compound & case & theory & remark & isotropic ⁷Li hyperfine coupling a [MHz] & axial ⁷Li hyperfine coupling b (A∥ = a + 2b) [MHz] & quadrupole coupling eQVzz/h of ⁷Li [MHz] & net spin on the atom (in its Voronoi cell) [electrons] & net s spin on the atom (in its PAW sphere) [electrons] & net p spin on the atom (in its PAW sphere) [electrons] \\
\hline
β-gallium oxide & Li–Ti defect pair ($\mathrm{Li_{Ga}}$–$\mathrm{Ti_{Ga}}$), charge +2, spin 3/2, on the Ga site with 4 O at a mean 1.84 Å and the Ga site with 6 O at a mean 2.00 Å, about Cs symmetry, nucleus: Li with 4 O at 1.84 to 1.93 Å, part of the defect, 1.93 Å from the atom with the most spin & HSE06 & the ground state is unsure & -3.52 & -0.74 & 0.08 & -0.007 & -0.001 & -0.003 \\